When In2Au4Ba (space group No. 140) is calculated with r2SCAN, the average Bader charge of Ba is 1.33 e, the average Bader charge of Au is -0.65 e and the average Bader charge of In is 0.64 e.